First-principles data

crystal & space group & functional & result \\
\hline
TlP$_3$O$_9$ & Cc & HSE06 & calculated E$_{gap}$ 4.80 eV \\
TlGaCr$_2$O$_8$ & P$\bar{3}$m1 & r²SCAN shifted to the HSE06 gap & refractive index in the long-wavelength limit 2.09; electronic contribution to the dielectric constant 4.36; index of refraction n for 589 nm light 2.18; Δn(λ → ∞) 0.007; birefringence Δn at 589 nm 0.002; Abbe no. 15 \\
MgCu4Sn & F-43m & r2SCAN & occupation n_3d per Cu atom 9.8; centroid of the occupied Cu 3d PDOS (E$_F$ = 0) -3.08 eV; occupation n_5s per Sn atom 1.6; centroid of the occupied Sn 5s PDOS (E$_F$ = 0) -7.75 eV; occupation n_5p per Sn atom 3.6; centroid of the occupied Sn 5p PDOS (E$_F$ = 0) -3.55 eV \\
CsSbF$_6$ & R$\bar{3}$m & r2SCAN & occupation n_5p per Cs atom 6.0; occupied Cs 5p band centre relative to the VBM -3.13 eV; occupation n_5s per Sb atom 0.6; occupied Sb 5s band centre relative to the VBM -6.52 eV; occupation n_5p per Sb atom 0.8; occupied Sb 5p band centre relative to the VBM -3.33 eV \\